Calculated properties

gaseous CuCl2, name: copper dichloride by ωB97X-D3(BJ) => Cu partial atomic charge (Hirshfeld) 0.55 e, charge on each chlorine atom by Hirshfeld partitioning -0.28 e, Hirshfeld N_α − N_β for the Cu atom 0.57, spin population (Hirshfeld) of each chlorine atom 0.22
hydrogen adatom on a free-standing trigonal-prismatic (2H) MoSe2 monolayer by dielectric-dependent range-separated hybrid r2SCAN (remark: the same atoms are lower as another defect; such values missed their lab check) => trap level E_t − E_v (0/+) 1.11 eV, trap depth E_c − E_t (0/+) 1.32 eV, (+1/0) charge transition level relative to the vacuum level -4.87 eV, trap level E_t − E_v (-/0) 1.99 eV, trap depth E_c − E_t (-/0) 0.44 eV, (0/-1) charge transition level relative to the vacuum level -3.99 eV
zinc-blende SiGe in F-43m, #216, interstitial Si (Si_i), ordered alloy, +2 charge state, T_d symmetry by PBEsol at r2SCAN's lattice (remark: further local modes may be missing) => ⟨d(Si–Si)⟩ over 4 Si neighbors of the defect Si (64-site cell, single k-point) 2.487 angstrom
Pd at the coincidence interface of Mo(001) with TiN(001), one solute atom per 0.79 nm², matched at 8:9 surface cells, rotated by 45°, TiN strained by -0.7% and -0.7% by DFT (r2SCAN) (remark: not checked against measurements; an idealized interface, with no sites tried inside the TiN) => free-surface segregation energy of a substitutional solute in molybdenum, segregated to the Mo fracture surface (negative if bound) -2.00 eV
AlN in P6_3mc, #186, interstitially incorporated lithium at the (10-10)-plane IDB* between inversion domains, q = +1 by HSE06 on r2SCAN geometries (remark: not checked against measurements) => minimum segregation energy over the fault sites (E_seg < 0 when bound) -0.455 eV
gas-phase ion-pair formation e⁻ + Hf(MeCp)2Me(OMe) → Hf(MeCp)2Me⁺ + OCH3⁻ + e⁻ by PBE0-D3(BJ)//ωB97X-D3(BJ) (remark: not checked against measurements) => thermochemical reaction threshold ΔE(0 K) 8.45 eV
gas-phase dissociative ionization e⁻ + GeMe2Cl2 → GeMe2Cl⁺ + Cl + 2 e⁻ by ωB97M-V//ωB97X-D3(BJ) (remark: not checked against measurements) => thermochemical reaction threshold ΔE(0 K) 11.17 eV
bare TiN (100) substrate, O atom (in C8H10O2Ru; bonded to C, and to Ti of the surface; O-C 1.20 Å, O-surface Ti 2.22 Å) of the adsorbed product of the step Ru(dmbd)(CO)3 → Ru(dmbd)(CO)2* + CO* (dmbd = 2,3-dimethylbutadiene), adsorbate coverage of 0.86 per nm² by PBEsol ΔSCF on r2SCAN+rVV10 geometries (remark: its lab check passed, but had no case like this; the product may have lower forms) => O 1s BE (vs. E_F, one-point calibration to experiment) 532.36 eV
MoSi2 in I4/mmm, #139, self-supporting film (orientation (001), thickness 0.78 nm), 6-atomic-layer slab, Si-terminated on both sides, unrelaxed spacing of 1.29 Å to the subsurface Mo layer by RPBE on rescaled r2SCAN geometries => density of states at the Fermi level 0.371 states/(eV atom)
the gas-phase dissociative ionization e⁻ + SbOCl2 → SbOCl⁺ + Cl + 2 e⁻ by B2GP-PLYP-D3(BJ)//ωB97X-D3(BJ) (remark: not checked against measurements) => thermochemical reaction threshold ΔE(0 K) 11.62 eV
electron-induced dipolar dissociation of gaseous IrBr3 into Br⁻ and IrBr2⁺ by PBE0-D3(BJ)//ωB97X-D3(BJ) (remark: not checked against measurements; a ground state's spin is unsure) => thermochemical reaction threshold ΔE(0 K) 8.34 eV
gaseous WMe, name: methyltungsten by ωB97M-V//ωB97X-D3(BJ) => E_el(quartet) − E_el(sextet) 0.41 eV
amorphous Al2O3 film surface with an areal OH density of 7.2/nm², reaction O-H* + MoF6 → O-MoF5* + HF at a full inhibitor layer of acetic acid (bound by AcOH + OH* → C2H3O2* + H2O; 5.4 per nm²), supercell area 1.11 nm², p_gas = 10 Pa by transition-state theory on HSE06-D3(BJ)//r2SCAN+rVV10 (remark: not checked against measurements; from a constrained structure, not a true saddle; one patch of a glass that a learned potential made; the constraint may raise the top; the reference layer relaxed to a lower form; the slab has a lower form; the true top may be higher; with estimated vibrations) => Arrhenius activation energy of the surface reaction starting from the adsorbed state at 400 °C 3.14 eV, decadic logarithm of the rate coefficient in s⁻¹ for reaction out of the adsorbed state at 400 °C -10.3, log10 of the probability of reaction per gas-surface collision at 400 °C -26.4
unpassivated, adsorbate-free Ge(001) surface, 2×1, reaction SiH2(g) → SiH2* (addition to dangling bonds; the Si atom bridges the two sites) at the two atoms of one dimer (bare Ge and bare Ge), surface cell area 2.56 nm² by rev-vdW-DF2//r2SCAN+rVV10 (remark: not checked against measurements; a structure isn't fully relaxed) => energy change on going from the separated reactants to the product -2.64 eV
wurtzite AlN with Ca on 12.5% of the cation sites and compensating vacancies on 4.17% of the N sites, stress-free, one quasi-random Al42Ca6N46 cell, single domain by DFT-PBEsol (remark: not checked against measurements) => piezoelectric modulus e33 1.78 C m⁻², piezoelectric modulus e31 -0.66 C m⁻², piezoelectric modulus e15 -0.44 C m⁻², e31,f piezoelectric coefficient of a substrate-clamped film -1.36 C m⁻²
single Ta atom on a suspended 1T-PtSe2 monolayer containing a single Pt vacancy by HSE06+rVV10 on r2SCAN+rVV10 geometries (remark: not checked against measurements; may not be converged; the atom pulls one of the sheet's from its place; from below, a trap on the path costs more to leave) => out-of-plane diffusion barrier across the sheet from the top side, from the landing site 3.84 eV, activation energy for passing through the sheet from below, starting from the landing site 1.01 eV